Compound	Space group	System	Functional	Result
Ca5Ir3O12	P-62m	Li substituting for Ca (6-fold site), 1 in 10	BLYP	density of states within about 0.4 eV of the Fermi level 0.597 states/eV per atom
Au1 Cu4 In1	F-43m, No. 216	lead at the indium position, on 1 of 4 sublattice sites	vdW-DF3-opt1	density of states within about 0.4 eV of the Fermi level 0.344 states/eV per atom
ordered WVS2.5Se1.5	P3m1, No. 156	neutral fluorine interstitial, simulation box of 36 atoms	r²SCAN	density of states within about 0.4 eV of the Fermi level 0.195 states/eV per atom; spin polarisation near the Fermi level -44.81 %; net spin moment of the cell 4.403 μB; largest spin moment on one atom 0.965 μB
Au14ZnIn	P4/mmm	Ag substituting for Au (site 2 of 5), 1 in 28	HSE06	density of states within about 0.4 eV of the Fermi level 0.271 states/eV per atom
L12 AuCu3	Pm-3m	Ga substituting for Au, 1 in 8	GGA-PBEsol	density of states within about 0.4 eV of the Fermi level 0.309 states/eV per atom
ordered RuGe0.5Si0.5	Fm-3m, No. 225	neutral germanium-on-ruthenium antisite, simulation box of 32 atoms	r²SCAN	density of states within about 0.4 eV of the Fermi level 0.281 states/eV per atom
S1 Se9 Sn3 Ta2	P3m1, No. 156	-	LDA	density of states within about 0.4 eV of the Fermi level 0.291 states/eV per atom
C8 Mo1 Si5 W2	R3m, No. 160	germanium at the carbon position (site 1 of 8), doped with 12.5% germanium	rSCAN	density of states within about 0.4 eV of the Fermi level 0.378 states/eV per atom